Computed values

At the HSE06 ΔSCF level, an Al atom (bonded to 4 O at 1.75 to 1.84 Å; 2.2 Å from the defect's centre; 4.1 Å into the amorphous Al2O3 from the interface at the Ga face (0001) of Al0.25Ga0.75N) at an O vacancy (charge +2; 3.6 Å into the amorphous Al2O3 from the interface at the Ga face (0001) of Al0.25Ga0.75N) in a stack of Al₀.₂₅Ga₀.₇₅N(0001)–Al₂O₃ interface structure (remark: atoms' shifts narrowly missed their lab check; one small model of the interface; the glass has partly ordered; includes a wider rearrangement of the stack; the frozen core made Al's shifts 12% off in test molecules) shows a core-level Al 2p binding-energy shift (relative to the same atom without the defect) of 1.36 eV.